Q: What does r2SCAN meta-GGA give for P on Si's site in HfSiO4 (space group I41/amd) (net spin 1 μB at charge -2 and 0 μB at charge -3) (remark: one charge is never the lowest (negative U); it has rearranged away from the named sites)?
A: The generalized coordinate change ΔQ, charge states -2/-3 is 9.10 amu^½ Å and the peak atomic displacement for the -2/-3 charge-state pair is 1.07 angstrom.

Task: estimate the r²SCAN ΔSCF on r²SCAN+rVV10 geometries result for an O atom (bonded to H and C; accepting an H bond from O, donating an H bond to O) of intact adsorbed acetylacetone (enol) on dried amorphous SiO2, with strained, exposed Si and 1.4 free OH per nm² (coverage 0.69 per nm²) (remark: not checked against measurements; one small patch, and a learned potential made the glass; the surface is metastable, as it has a lower form; at best metastable, as a reacted form is lower).
Answer: core-level O 1s binding-energy shift (relative to O bonded to H and C in gaseous Hacac) 0.91 eV, initial-state part of the O 1s shift (relative to O bonded to H and C in gaseous Hacac) 1.95 eV and final-state (screening) part of the O 1s shift (relative to O bonded to H and C in gaseous Hacac) -1.04 eV

Task: estimate the r²SCAN+rVV10 result for the reaction triazole → C2H2N3* + H* (by N-H scission; triazole = 1,2,4-triazole) on bare (111) face of copper (0.88 nm² cell).
Answer: d_TS(N–H) of the bond cleaved in the reaction 1.47 angstrom, lower bound on the magnitude of the imaginary vibrational frequency at the transition state 1261 cm⁻¹ and ZPE correction to the transition-state energy, relative to the separated reactants -0.21 eV

Q: What does r2SCAN meta-GGA give for an H atom (neighbours In at 1.84 Å (which has 4 O), In at 2.00 Å (4 O); nearest O at 2.65 and 2.74 Å) at an O vacancy holding one H (charge +1; as H on metal; the missing O was bonded to 2 In and 1 Zn; nearest metals In at 2.0 Å, In at 2.2 Å, Zn at 2.6 Å, Ga at 3.4 Å and Ga at 3.6 Å) in amorphous InGaZnO4 (remark: such values missed their lab check, which had only other elements; a learned potential made the glass; includes a lasting rearrangement of the glass)?
A: The ²H NMR quadrupolar coupling parameter C_Q is 0.043 MHz and the electric-field-gradient (EFG) asymmetry η is 0.65.

Q: What does r2SCAN meta-GGA give for the Zn-decorated (11-23)[1-100] symmetric tilt grain boundary in hcp Ru (1.21 solute atoms per nm²) (remark: this method missed its lab check)?
A: The ΔE_seg of the lowest-energy segregation site vs. the most stable bulk Ru site (negative = favourable) is -0.92 eV.

Q: What does transition-state theory on rev-vdW-DF2//r²SCAN+rVV10 give for the reaction Ru(PhEt)(Et-chd) → Ru(PhEt)* + Et-chd* (Ru(PhEt)(Et-chd) = (1-ethyl-1,4-cyclohexadiene)(ethylbenzene)ruthenium) at a full inhibitor layer of pyridine (bound by pyridine → C5H4N* + ½ H2; 4.5 per nm²) on bare (100) face of TiN (1.78 nm² cell, gas at 10 Pa) (remark: not checked against measurements; a structure isn't fully relaxed; a surface atom is drawn up, over an unknown barrier; from a constrained structure, not a true saddle; its electronic state is in doubt; with estimated vibrations)?
A: The log10 k_fwd (k_fwd in s⁻¹, adsorbed reactant) at 250 °C is -54.6.

Task: estimate the r²SCAN molecular dynamics result for one impact of a neutral 35 eV Ar atom on Si(100)-(2×1), with one Br on each dimer atom (incident along the normal, aimed at a point 0.1 Å from the highest Si atom, on a line that passes 0.77 Å from Br 2.1 Å above the top and 0.10 Å from Si at the top, slab at 0 K) (remark: one trajectory, not a mean).
Answer: maximum depth d_max of Ar below the topmost host atom (negative above it) -2.85 angstrom, projectile–Br distance of closest approach 1.55 angstrom, projectile–Si distance of closest approach 3.02 angstrom, max. recoil KE of any Si slab atom 1.45 eV and max. recoil KE of any Br slab atom 17.97 eV

Q: What does rev-vdW-DF2 give for the reaction Mo(PhEt)2* → Mo(cyclo[C(CHCH3)CHCHCHCHCH])(PhEt)* + H* on Mo(110) precovered with 9.1 H per nm² (1.75 nm² cell, PhEt: ethylbenzene) (remark: this method missed its lab check on clean surfaces' barriers; any barrier to entering the layer is left out)?
A: The apparent activation barrier, referenced to the gas-phase reactant is -1.62 eV.

Q: What does r²SCAN-D4//ωB97X-D3(BJ) give for the gas-phase ion-pair formation e⁻ + InCl2(NMe3) → InCl(NMe3)⁺ + Cl⁻ + e⁻ (remark: not checked against measurements)?
A: The thermodynamic threshold energy at 0 K is 6.63 eV.

Q: What does HSE06 (relaxed in HSE06) give for interstitial H in amorphous In-Ga-Zn oxide (In:Ga:Zn = 2:1:1) (remark: a learned potential made the glass; not checked against measurements; the RPA puts such levels lower in energy; some of its traps are shallow in r2SCAN, and may ionise in a larger cell)?
A: The spread (σ) between samples of the ε(+1/-1) level, each charge at its own most stable site is 0.19 eV.

Task: estimate the r²SCAN with spin–orbit coupling result for LaPd3S4 (space group Pm-3n, no. 223) (r2SCAN structure).
Answer: ballistic conductance per unit area across the (001) plane 0.221 ×10¹⁵ S/m², ballistic conductance per unit area across the (110) plane 0.248 ×10¹⁵ S/m² and ballistic conductance per unit area across the (111) plane 0.262 ×10¹⁵ S/m²

Q: What does HSE06 on r²SCAN geometries (VASP) give for interstitial Cu atom at a coherent twin interface on the (111) plane of Ge (space group Fd-3m, no. 227) (charge +1, relative to its lowest site in the bulk) (remark: not checked against measurements)?
A: The relative energy of the site adjacent to 6 germanium atoms at a distance of 1.6 Å from the middle of the fault is -0.056 eV.